1. PbGeS2 (space group P21/c), neutral S vacancy: r2SCAN change in net spin moment caused by a single vacancy 0.00 Bohr magnetons
2. orthorhombic NpNa2O4 (space group Pbca), neutral O vacancy: r²SCAN+U change in net spin moment caused by a single vacancy 0.00 Bohr magnetons
3. orthorhombic CuGePS (space group Pmn2_1), neutral Cu vacancy: r2SCAN change in net spin moment caused by a single vacancy 0.00 Bohr magnetons
4. trechmannite (AgAsS2), neutral S vacancy: r2SCAN change in net spin moment caused by a single vacancy 0.00 Bohr magnetons
5. monoclinic Co5Fe2 (space group C2/m), neutral Co vacancy: r2SCAN change in net spin moment caused by a single vacancy -1.99 Bohr magnetons
6. cubic strontium ferrate(IV), neutral O vacancy: r²SCAN+U change in net spin moment caused by a single vacancy 1.95 Bohr magnetons
7. Cu2CdSiS4 (space group Pmn21), neutral S vacancy: r²SCAN+rVV10 change in net spin moment caused by a single vacancy 0.00 Bohr magnetons
8. CdZnSe2 (space group P-4m2), neutral Se vacancy: r2SCAN change in net spin moment caused by a single vacancy 0.00 Bohr magnetons
9. orthorhombic Ru2BaGe2 (space group Fddd), neutral Ru vacancy: r2SCAN change in net spin moment caused by a single vacancy 0.00 Bohr magnetons
10. monoclinic Zn2CdTe3 (space group Cc), neutral Zn vacancy: r2SCAN change in net spin moment caused by a single vacancy 0.00 Bohr magnetons
11. FeSi-type GaPd, neutral Pd vacancy: r2SCAN change in net spin moment caused by a single vacancy 0.00 Bohr magnetons
12. orthorhombic AlCo2O4 (space group Imma), neutral O vacancy: r²SCAN+U change in net spin moment caused by a single vacancy 0.00 Bohr magnetons
13. rhombohedral BiFeB2O6 (space group R-3), neutral O vacancy: r²SCAN+U change in net spin moment caused by a single vacancy 0.00 Bohr magnetons
14. wolframite indium tantalate, neutral Ta vacancy: r2SCAN change in net spin moment caused by a single vacancy 1 Bohr magnetons
15. hexagonal AlZr4C3 (space group P6_3/mmc), neutral C vacancy: r2SCAN change in net spin moment caused by a single vacancy 0.00 Bohr magnetons
16. cubic InAg2Dy (space group Fm-3m), neutral In vacancy: r2SCAN (remark: 4f moments left out) change in net spin moment caused by a single vacancy 0.00 Bohr magnetons
17. trigonal CuLuTe2 (space group P3m1), neutral Cu vacancy: r²SCAN+rVV10 change in net spin moment caused by a single vacancy 0.00 Bohr magnetons
18. orthorhombic CoMnSi (space group Pnma), neutral Co vacancy: r2SCAN change in net spin moment caused by a single vacancy -1.11 Bohr magnetons
19. orthorhombic CrInCdS4 (space group Imma), neutral Cr vacancy: r2SCAN change in net spin moment caused by a single vacancy 4 Bohr magnetons
20. hexagonal AlPt2Y (space group P6_3/mmc), neutral Y vacancy: r2SCAN change in net spin moment caused by a single vacancy 0.00 Bohr magnetons
21. Sc2ThN3 (space group P-3m1), neutral N vacancy: r2SCAN change in net spin moment caused by a single vacancy 0.00 Bohr magnetons
22. rock-salt thorium mononitride (space group Fm-3m), neutral N vacancy: r2SCAN change in net spin moment caused by a single vacancy 0.00 Bohr magnetons
23. tetragonal ZrCrSbO6 (space group P4_2nm), neutral O vacancy: r²SCAN+U change in net spin moment caused by a single vacancy 0.00 Bohr magnetons
24. orthorhombic V2SiO5 (space group Fddd), neutral vanadium vacancy: r²SCAN+U change in net spin moment caused by a single vacancy 1 Bohr magnetons
25. tetragonal Ga2MgTe4 (space group I-4), neutral Te vacancy: r²SCAN+rVV10 change in net spin moment caused by a single vacancy 0.00 Bohr magnetons
26. monoclinic Mn8Ba8O21 (space group Pm), neutral Mn vacancy: r²SCAN+U change in net spin moment caused by a single vacancy 5 Bohr magnetons
27. Hf2PbC (space group P63/mmc), neutral C vacancy: r2SCAN change in net spin moment caused by a single vacancy 0.00 Bohr magnetons
28. MgHgZn2Se4 (space group I-42m), neutral Se vacancy: r²SCAN+rVV10 change in net spin moment caused by a single vacancy 0.00 Bohr magnetons
29. tetragonal BeTl2GeTe4 (space group I-42m), neutral Ge vacancy: r²SCAN+rVV10 change in net spin moment caused by a single vacancy 0.00 Bohr magnetons
30. Hf2Zr2N3 (space group R-3m), neutral N vacancy: r2SCAN change in net spin moment caused by a single vacancy 0.00 Bohr magnetons
31. CuHg2InSe4 (space group I-42m), neutral Se vacancy: r²SCAN+rVV10 change in net spin moment caused by a single vacancy 0.00 Bohr magnetons
32. monoclinic Ga2InTe3 (space group C2/m), neutral Te vacancy: r²SCAN+rVV10 change in net spin moment caused by a single vacancy 0.00 Bohr magnetons